First-principles data

| crystal | space group | method | calculated electronic band gap [eV] |
|---|---|---|---|
| TiReMoS3Se3 | Cm | HSE06+D3(BJ) | 0.0 |